Simulation summary

crystal, case, functional, remark, result
"•In≡P2O dangling bond with an added H, near the Al2O3/InP(001) interface with In termination", "in InP, 0.3 Å from the lower cation-terminated InP(001)/Al2O3 interface (no. 2)", HSE, one site in one model; the defect moves or rebonds away from this site; a lower structure may be missing; not checked against measurements, binding energy (positive if bound) relative to a free H atom (Fermi level at mid-gap of InP) 1.68 eV; binding energy (positive if bound) relative to a free H atom (Fermi level at the CBM of InP) 2.34 eV
gas-phase protolysis MoHCp(CO)3 + HCOOH → Mo(HCOO)Cp(CO)3 + H2, -, transition-state theory with Eckart tunneling on PBE0-D3(BJ)//ωB97X-D3(BJ), the same calculation in ωB97M-V missed its lab check on rates, "log10 of the rate constant in cm³ molecule⁻¹ s⁻¹ (100 °C, high-pressure limit) -39.5; log10 of the rate constant in cm³ molecule⁻¹ s⁻¹ (200 °C, high-pressure limit) -34.2; log10 of the rate constant in cm³ molecule⁻¹ s⁻¹ (300 °C, high-pressure limit) -30.7; log10 of the rate constant in cm³ molecule⁻¹ s⁻¹ (400 °C, high-pressure limit) -28.1"